At the MS2 level, Ti6AgAu in Pm-3 shows a N(E) within ~0.2 eV of E_F of 1.039 states/eV per atom.

At the DFT (r2SCAN) level, CoW in #221 (remark: not the ground state) shows a N(E) within ~0.2 eV of E_F of 0.666 states/eV per atom, an average band velocity magnitude at E_F of 4.974 10⁵ m/s, a degree of spin polarisation around E_F of 14.77 %, a stiffness matrix element C11 of 266.0 GPa, a stiffness matrix element C12 of 275.3 GPa and a stiffness matrix element C44 of 171.1 GPa.